Simulation summary

## MoReS2Se2 (space group P1), neutral Mo interstitial, 24-atom cell, from the pure elements
r2SCAN results
remark: doubtful: it includes the strain energy of another functional's geometry
formation energy: 2.33 eV

## HfZr2TaS8, neutral S vacancy (site 2 of 4) in a sheet, 24-atom cell, from the pure elements
PBEsol results
formation energy: 2.89 eV

## C14 Mg2Y (space group P63/mmc, No. 194), neutral Y-on-Mg antisite (site 2 of 2), 36-atom cell, Y-rich
PET-OMat-S (machine-learned potential) results
formation energy: 0.33 eV

## WMo3N4 (space group P-3m1, No. 164), neutral missing N atom (next to 6 Mo), 32-atom cell, from the pure elements
r2SCAN results
formation energy: 1.45 eV

## ZnGeN2 (space group R-3m, No. 166), neutral Ge-on-Zn antisite, 28-atom cell, from the pure elements
PBE results
formation energy: 1.21 eV

## W3GeSi5 (space group Cm), neutral O interstitial, 27-atom cell, from the pure elements
PBEsol results
remark: doubtful: it includes the strain energy of another functional's geometry
formation energy: 0.75 eV

## NbSe2, neutral Nb vacancy in a sheet, 36-atom cell, Nb-rich
PBE results
remark: doubtful: it includes the strain energy of another functional's geometry
formation energy: 3.79 eV

## CdHg2Se3 (space group P3m1, No. 156), neutral Hg-on-Se antisite (next to 4 Hg), 24-atom cell, from the pure elements
PBE+D4 results
remark: doubtful: it includes the strain energy of another functional's geometry
formation energy: 1.64 eV

## Pd2As (space group P31m, No. 157), neutral missing As atom (site 2 of 2), 27-atom cell, As-rich
revTPSS results
remark: doubtful: it includes the strain energy of another functional's geometry
formation energy: 1.09 eV

## pyrochlore Y2Ru2O7, neutral missing O atom (next to 4 Y), 44-atom cell, from the pure elements
r2SCAN results
remark: doubtful
formation energy: 6.19 eV

## TaSiC2 (space group R3m, No. 160), neutral missing C atom (next to 3 Si and 1 Ta), 28-atom cell, from the pure elements
PBEsol results
formation energy: 1.43 eV

## BiSb3Se2Te4 (space group Cm, No. 8), neutral Sb-on-Te antisite (site 2 of 4), 30-atom cell, from the pure elements
PET-MAD-S 1.6+D3(BJ) (machine-learned potential) results
formation energy: 0.89 eV